tantalum metal (space group Im3̄m), [110] tensile deformation with full transverse and shear relaxation by DFT (PBEsol) (remark: past the first instability in r2SCAN) → true tensile stress (at 40% tensile strain) 35.1 GPa